Calculations on PtAgAu4 in Cmmm with DFT (r2SCAN) yield an electronic DOS at the Fermi energy of 0.26 per eV per atom.
Calculations on tetragonal La2ZnBi4 in P-4m2 with r²SCAN+rVV10 yield an electronic DOS at the Fermi energy of 0.32 per eV per atom.
Calculations on tetragonal La2Fe3IrGe4 in P-4m2 with DFT (r2SCAN) yield an electronic DOS at the Fermi energy of 0.39 per eV per atom.
Calculations on orthorhombic Y3In5 in Cmcm with DFT (r2SCAN) yield an electronic DOS at the Fermi energy of 0.48 per eV per atom.
Calculations on orthorhombic Y2Au4Ga5 in Fmmm with DFT (r2SCAN) yield an electronic DOS at the Fermi energy of 0.30 per eV per atom.
With DFT (r2SCAN), we obtain for monoclinic Sc3Hf2NbN6 in C2/m an electronic DOS at the Fermi energy of 0.32 per eV per atom.
With DFT (r2SCAN), we obtain for rhombohedral Sc4Pt3Ag in R-3m an electronic DOS at the Fermi energy of 0.60 per eV per atom.
With DFT (r2SCAN), we obtain for tetragonal TaNi12Ge3 in P4/mmm an electronic DOS at the Fermi energy of 0.22 per eV per atom.
Calculations on ScPd15Cu4 in P4/mmm with DFT (r2SCAN) yield an electronic DOS at the Fermi energy of 0.95 per eV per atom.
With DFT (r2SCAN), we obtain for orthorhombic Nb2VIr in Ama2 an electronic DOS at the Fermi energy of 0.56 per eV per atom.
Calculations on orthorhombic AuSb in Cmcm with r²SCAN+rVV10 yield an electronic DOS at the Fermi energy of 0.41 per eV per atom.
Calculations on monoclinic Pd2RhSe6 in C2/m with r²SCAN+rVV10 yield an electronic DOS at the Fermi energy of 0.25 per eV per atom.
With r²SCAN+rVV10, we obtain for triclinic Au3SnSb3 in P-1 an electronic DOS at the Fermi energy of 0.39 per eV per atom.
With DFT (r2SCAN), we obtain for orthorhombic ScNiAl2 in Cmcm an electronic DOS at the Fermi energy of 0.40 per eV per atom.
With DFT (r2SCAN), we obtain for Ni7Ge4 in Imm2 an electronic DOS at the Fermi energy of 0.52 per eV per atom.
Calculations on triclinic AgTi2Te4 in P-1 with r²SCAN+rVV10 yield an electronic DOS at the Fermi energy of 0.18 per eV per atom.